Calculated properties

At the GGA-PBEsol level, wurtzite AlN (space group P63mc) shows a bulk modulus K of 202 GPa. Measurements on AlN (P63mc) find a bulk modulus of 201 GPa (ceramic, hot pressed, 1% porosity).